Computed values

Task: estimate the HSE result for AlCuMo6 in Pm-3, no. 200.
Answer: theoretical band gap 0.00 eV